With TASK, we obtain for C2H12N12O4 in C2/c (at 4 GPa) a conduction-band effective mass of 8.16 m_0.